1. Ruddlesden–Popper Sr₃Ti₂O₇, substitutional K impurity at the Sr site (K_Sr) (12-fold site), substitution level 1/6: mTASK total spin magnetic moment of the cell 1 μB, max. atomic spin moment m_s 0.229 μB
2. trigonal Al₆As₅N [P31m, #157]: DFT (PBEsol) harmonic average of the effective mass of holes over crystal directions 0.299 m_0, Voigt–Reuss–Hill shear modulus 43.01 GPa, Young's modulus E in the Hill approximation 110.3 GPa, max. Γ phonon freq. (computed cell) 590.3 1/cm, median energy of optical transitions 4.249 eV, enthalpy of mixing ΔH_mix from the P63mc end members AlN and AlAs 92.09 meV/atom
3. tetragonal Hf₂Ni₂Au [P4/mbm, #127]: PET-OMat-S (machine-learned potential) bulk modulus K 162 GPa
4. OsO2Cl2 [I4/mmm], sheet, 2 layers: rVV10 (remark: doubtful) cleavage energy 0.36 J/m^2
5. orthorhombic B₄PAs₂Sb [Pmm2, #25], neutral As vacancy (V_As) (site 1 of 2), 32 atoms per supercell, pure elements as reference: DFT (PBEsol) formation enthalpy 5.63 eV
6. tetragonal ordered W₀.₁Mo₀.₉ [P4/mmm, #123], (110) slab, d_slab = 8.9 Å: HSE12 WF 4.71 eV
7. Zr2AuC [Cmcm], (001) surface, 4.7 Å film: DFT (PBEsol) D(E) averaged from about 0.2 eV below to about 0.2 eV above E_F 0.728 states/eV per atom
8. tetragonal Na₂ZnSiSe₄ [I-4, #82], (100) slab, d_slab = 13.3 Å: HISS conduction band minimum below the vacuum level 3.05 eV
9. hexagonal Sc₄GaGeC₂ [P-6m2, #187]: BEEF-vdW D(E) averaged from about 0.2 eV below to about 0.2 eV above E_F 0.400 states/eV per atom
10. CuH [P63mc], (11-20) surface, 4.2 Å film: rSCAN (remark: doubtful: it includes the strain energy of another functional's geometry) surface energy γ 0.63 J/m^2
11. cubic Co₆BSn₂ [Fm-3m, #225]: r2SCAN+rVV10 (remark: doubtful: it includes the strain energy of another functional's geometry) ΔE_f 0.05 eV per atom
12. Nb5WCN5 [Cm], neutral N vacancy (site 4 of 5), 36-atom cell, from the pure elements: r2SCAN+D3(BJ) formation enthalpy 3.13 eV
13. monoclinic Au₂Ag₇Ga₂ [C2/m, #12], (010) slab, d_slab = 8.0 Å: DFT (PBEsol) WF 4.50 eV
14. rhombohedral InNiF₆ [R-3, #148], (10-10) slab, d_slab = 4.4 Å: HSE06 hybrid DFT (remark: doubtful: this k-mesh is coarse for a metal) conduction band minimum below the vacuum level 7.92 eV
15. BaAuSn [P-6m2]: HSE06 hybrid DFT (remark: doubtful: it includes the strain energy of another functional's geometry) ΔE_f -0.71 eV per atom
16. hexagonal TaRh₃ [P6₃/mmc, #194]: DFT (PBEsol) D(E) averaged from about 0.2 eV below to about 0.2 eV above E_F 0.646 states/eV per atom
17. AlBiS2 [R-3m]: r2SCAN+SOC D(E) averaged from about 0.2 eV below to about 0.2 eV above E_F 0.125 states/eV per atom
18. triclinic cobalt(II) hexafluoroantimonate (CoSb₂F₁₂) [P-1, #2], nanosheet, 2 monolayers: r2SCAN meta-GGA conduction band minimum below the vacuum level 6.38 eV
19. MgCd4S3Te2 [I-4m2], neutral S vacancy (site 1 of 2), 30-atom cell: r2SCAN meta-GGA computed widest gap in the density of states around E_F 1.459 eV, computed ε(lowest unoccupied) − ε(highest occupied) 1.459 eV
20. ZrAgZn2 [Cmcm]: DFT (PBEsol) volume per atom 16.6 Å³/atom
21. MgYAl, slab cut parallel to the (10-10) plane, ~9 Å thick, outermost Y replaced by Sc: r2SCAN meta-GGA D(E) averaged from about 0.2 eV below to about 0.2 eV above E_F 1.030 states/eV per atom
22. Hf2Fe3Al [P63/mmc]: v2-sregTM D(E) averaged from about 0.4 eV below to about 0.4 eV above E_F 0.589 states/eV per atom, near-E_F spin polarization 7.37 %, max. atomic spin moment m_s 1.554 μB
23. trigonal Fr₂KI₃ [P-3m1, #164]: r2SCAN meta-GGA a-axis length 5.375 angstrom, unit-cell parameter c 26.85 angstrom, volumetric mass density 4.281 g/cc, ⟨d_NN⟩ 3.805 angstrom, average bond length from I to its 6 closest atoms 3.831 angstrom
24. monoclinic Bi₃InSe₆ [P2₁/m, #11], (010) slab, d_slab = 4.1 Å: HSE06 hybrid DFT ionization potential (IP) 6.06 eV
25. tetragonal ScZrBi [I4/mmm, #139], substitutional Nb impurity at the Zr site (Nb_Zr), substitution level 1/10: optB88-vdW D(E) averaged from about 0.4 eV below to about 0.4 eV above E_F 0.953 states/eV per atom
26. Cs2Li2ZrSe4 [C222], neutral Cs vacancy, 36-atom cell, from the pure elements: HSE06 hybrid DFT (remark: doubtful: it includes the strain energy of another functional's geometry) formation enthalpy 3.85 eV
27. Ba4SbS2 [P21/m], neutral Ba interstitial, 28-atom cell: HISS D(E) averaged from about 0.4 eV below to about 0.4 eV above E_F 0.422 states/eV per atom
28. orthorhombic ScIn₂N₃ [Immm, #71], (010) slab, d_slab = 4.6 Å: r2SCAN meta-GGA surface energy γ 1.00 J/m^2
29. tetragonal ordered Zr₀.₅Ti₁.₅Mn [P4/mmm, #123]: DFT (PBEsol) D(E) averaged from about 0.4 eV below to about 0.4 eV above E_F 1.179 states/eV per atom
30. trigonal ordered WVS₂.₅Te₁.₅ [P3m1, #156], substitutional Mo impurity at the W site (Mo_W) (next to 6 Te), substitution level 1/6: mBEEF D(E) averaged from about 0.4 eV below to about 0.4 eV above E_F 0.234 states/eV per atom, near-E_F spin polarization 14.79 %, total spin magnetic moment of the cell 6.053 μB, max. atomic spin moment m_s 1.293 μB
31. orthorhombic Hf₂Zn₂Ga [Cmmm, #65]: HSE06 hybrid DFT (remark: doubtful: it includes the strain energy of another functional's geometry) ΔE_f -0.30 eV per atom
32. Zr2CoNi [P21/m], (010) surface, 4.0 Å film: TASK WF 3.49 eV